DFT results

Within r2SCAN meta-GGA, Bi3ThO4F5 [P21/m] is found to have a ρ of 8.51 g/cc and a cohesive energy Ec of 4.86 eV/atom. Within r2SCAN meta-GGA, TiMoB [Cmcm] is found to have a ρ of 7.04 g/cc, an energy above the lowest-energy combination of other phases of 3 meV atom⁻¹, a cohesive energy Ec of 6.13 eV/atom and a density of states at the Fermi energy of 0.47 per eV per atom. KTlO2 [R-3m] was studied in r2SCAN+rVV10, where its ρ equals 7.39 g/cc and its cohesive energy Ec equals 3.49 eV/atom. Within r2SCAN meta-GGA, UCo2Ge2 [C2/m] is found to have a ρ of 10.60 g/cc, an energy above the lowest-energy combination of other phases of 64 meV atom⁻¹, a cohesive energy Ec of 4.88 eV/atom and a density of states at the Fermi energy of 0.71 per eV per atom. Cs3Rb [R-3m] was studied in r2SCAN+rVV10, where its ρ equals 1.81 g/cc and its cohesive energy Ec equals 0.76 eV/atom. Pr8Ru4I3 [R-3m] was studied in r2SCAN meta-GGA, where its ρ equals 6.41 g/cc, its energy above the lowest-energy combination of other phases equals 87 meV atom⁻¹ and its density of states at the Fermi energy equals 0.50 per eV per atom. SiH3(NH2) [Cmc21] was studied in r2SCAN+D4, where its ρ equals 1.07 g/cc and its energy above the lowest-energy combination of other phases equals 130 meV atom⁻¹. tantalum diselenide [P63/mmc] was studied in vdW-DF-cx, where its ρ equals 8.84 g/cc and its density of states at the Fermi energy equals 0.84 per eV per atom. As measured, TaSe2 (P63/mmc) has a density of 8.669 g/cm³ (2H).